First-principles data

1. WNiCu2 (space group Pm): r²SCAN mass density 12.42 g/cm3, energy relative to the most stable decomposition products 53 meV/atom, DOS at EF 0.44 per eV per atom
2. Ru2VO6 (space group Pc): r2SCAN+U mass density 6.31 g/cm3, energy relative to the most stable decomposition products 8 meV/atom
3. Eu2Y2Se5 (space group P2_1/c): r²SCAN mass density 5.47 g/cm3, energy relative to the most stable decomposition products 11 meV/atom, cohesive energy 5.06 eV atom⁻¹, DOS at EF 0.11 per eV per atom
4. Cu3VO5 (space group P2_1/m): r2SCAN+U mass density 4.27 g/cm3, energy relative to the most stable decomposition products 63 meV/atom